First-principles data

amorphous HfO2 with 6.7 OH per 100 Å² of surface, reaction O-[C4H12NSi]* + Hf(NMe2)4 → O-Hf(NMe2)3* + [C4H12NSi]NMe2 (Hf(NMe2)4 = tetrakis(dimethylamido)hafnium) at a full inhibitor layer of bis(dimethylamino)dimethylsilane (bound by SiMe2(NMe2)2 + H* → SiC4H12N* + C2H7N; 1.7 per nm²), less one molecule per cell,, 1.19 nm² supercell, gas pressure 10 Pa | transition-state theory on r2SCAN+rVV10 (remark: not checked against measurements; from a constrained structure, not a true saddle; one patch of a glass that a learned potential made; with estimated vibrations) | log10 of the prefactor of the reaction from the adsorbed state in s⁻¹ (250 °C) 7.5 | log10 of the rate constant of the reaction from the adsorbed state in s⁻¹ (250 °C) -4.5
methylated amorphous SiO2 (a model of SiOCH), with 2.8 Si-CH3 and 1.4 OH per nm², reaction benzotriazole → C6H4N3* + H* (by N-H scission, opening one of the surface's Si-O bonds), 1.45 nm² cell, gas at 10 Pa | transition-state theory on r2SCAN+rVV10 (remark: this method missed its lab check on sticking probabilities; one patch of a glass that a learned potential made; the slab may have a lower form; with estimated vibrations) | log10 of the prefactor of the reaction from the adsorbed state in s⁻¹ (250 °C) 11.6 | log10 of the rate constant of the reaction from the adsorbed state in s⁻¹ (250 °C) -6.1
amorphous Si3N4 with 4.3 NH2 and 4.3 NH per nm², reaction [C2H3O2]* + Ru(acac)3 → acac* + [C2H3O2]Ru(acac)2 (Ru(acac)3 = tris(acetylacetonato)ruthenium) at a full inhibitor layer of acetic acid (bound by AcOH + NH2* → C2H3O2* + NH3; 4.3 per nm²), 1.16 nm² cell, gas at 10 Pa | transition-state theory on r2SCAN+rVV10 (remark: not checked against measurements; crowded by its periodic images; from a constrained structure, not a true saddle; its edge-sharing tetrahedra may be unusually reactive; one patch of a glass that a learned potential made; the slab has a lower form; with estimated vibrations) | log10 of the prefactor of the reaction from the adsorbed state in s⁻¹ (250 °C) 11.6 | log10 of the rate constant of the reaction from the adsorbed state in s⁻¹ (250 °C) -27.5
pristine Ru(0001), reaction Ru(tmm)(CO)3 → C7H5O3Ru* + H* (by C-H scission; Ru(tmm)(CO)3 = tricarbonyl(trimethylenemethane)ruthenium) at a full inhibitor layer of iodoethane (bound by EtI → C2H4* + I* + ½ H2; 2.5 per nm²), 1.57 nm² supercell, gas pressure 10 Pa | transition-state theory on r2SCAN+rVV10 (remark: not checked against measurements; an unconfirmed saddle; with estimated vibrations) | log10 of the prefactor of the reaction from the adsorbed state in s⁻¹ (250 °C) 12.5 | log10 of the rate constant of the reaction from the adsorbed state in s⁻¹ (250 °C) 1.1
Cu2O(100) with 5.6 bridging OH per nm² (a model of copper's native oxide), reaction HfCp2Me2 → Hf(C5H5)2Me* + Me* (with one of the surface's OH pulled off it and onto the Hf in the product's settled form, so that the unit has no bond to the surface; HfCp2Me2 = bis(cyclopentadienyl)dimethylhafnium), 1.43 nm² cell, gas at 10 Pa | transition-state theory on r2SCAN+rVV10 (remark: this method missed its lab check on sticking probabilities; with estimated vibrations) | log10 of the prefactor of the reaction from the adsorbed state in s⁻¹ (250 °C) 11.1 | log10 of the rate constant of the reaction from the adsorbed state in s⁻¹ (250 °C) 3.4
amorphous WO3 slab with a surface OH density of 4.1 per nm², modeling the native oxide on tungsten, reaction O-[C3H9Si]* + Ru(EtCp)2 → O-Ru(EtCp)* + [C3H9Si]EtCp (Ru(EtCp)2 = bis(ethylcyclopentadienyl)ruthenium) at a full inhibitor layer of (dimethylamino)trimethylsilane (bound by SiMe3(NMe2) + H* → SiC3H9* + C2H7N; 2.7 per nm²), less one molecule per cell,, 1.46 nm² supercell, gas pressure 10 Pa | transition-state theory on r2SCAN+rVV10 (remark: not checked against measurements; from a constrained structure, not a true saddle; one patch of a glass that a learned potential made; with estimated vibrations) | log10 of the prefactor of the reaction from the adsorbed state in s⁻¹ (250 °C) 13.2 | log10 of the rate constant of the reaction from the adsorbed state in s⁻¹ (250 °C) -42.6
bare WC(0001), ending in W, reaction [C6H5N]H* + Ru(EtCp)2 → [C6H5N]Ru(EtCp)* + EtCpH (Ru(EtCp)2 = bis(ethylcyclopentadienyl)ruthenium) at a full inhibitor layer of aniline (bound by aniline → C6H6N* + ½ H2; 3.4 per nm²), 0.88 nm² cell, gas at 10 Pa | transition-state theory on r2SCAN+rVV10 (remark: not checked against measurements; crowded by its periodic images; with estimated vibrations) | log10 of the prefactor of the reaction from the adsorbed state in s⁻¹ (250 °C) 13.4 | log10 of the rate constant of the reaction from the adsorbed state in s⁻¹ (250 °C) -5.8
pristine Mo(110), reaction [C5HF6O2]* + Mo(CO)6 → [C5HF6O2]Mo(CO)5* + CO at a full inhibitor layer of hexafluoroacetylacetone (enol) (bound by Hhfac → C5HO2F6* + ½ H2; 2.6 per nm²), 1.54 nm² supercell, gas pressure 10 Pa | transition-state theory on r2SCAN+rVV10 (remark: not checked against measurements; a higher saddle may lie on the way; an unconfirmed saddle; with estimated vibrations) | log10 of the prefactor of the reaction from the adsorbed state in s⁻¹ (250 °C) 10.4 | log10 of the rate constant of the reaction from the adsorbed state in s⁻¹ (250 °C) -22.5